First-principles data

O vacancy–N complex in the interface region of Al2O3 on the Ga-terminated (001) surface of GaAs, 0.1 Å into the amorphous Al2O3 from interface 1, the upper cation-terminated (001) face of GaAs against Al2O3 / HSE06 (remark: one site in one model; includes a wider rearrangement of the stack; not checked against measurements) / binding energy with respect to atomic N (positive = exothermic binding), q = 0 → 0: 4.97 eV
near-interface V_O–N defect in an a-HfO2/ML MoS2 stack, 1.1 Å into the a-HfO2 from interface 1 / HSE06+D3(BJ) (remark: one site in one model; the defect moves or rebonds away from this site; a lower structure may be missing; not checked against measurements) / binding energy with respect to atomic N (positive = exothermic binding), q = +2 → +2: 1.70 eV / binding energy (positive if bound) relative to a free N atom, Fermi level at the VBM of monolayer MoS2: 2.52 eV / ΔEb (positive if bound) vs. a free N atom, EF = (E_VBM + E_CBM)/2 of monolayer MoS2: 2.33 eV / energy to remove the bound N as a free atom, with EF at the CBM of monolayer MoS2: 3.52 eV